## Cd2S5TeZn4 (P3, trigonal), in the Mg2Zn4S5Te lattice
GLLB-SC results
theoretical smallest valence-to-conduction band gap at the same k-point: 2.996 eV

## Pb4CdTe5 (lead cadmium telluride) (I4/mmm, tetragonal), (001) in-plane biaxial strain of -1%
GFN1-xTB (tight binding) results
volume per atom: 29.4 Å³/atom